Within RPBE, Zr3GeN (Cmcm) (compare: mixture) is found to have a DFT-RPBE band gap energy E_g of 0.00 eV.
HfGa (Pbcm) (compare: structure) was studied in RPBE, where its DFT-RPBE band gap energy E_g equals 0.00 eV.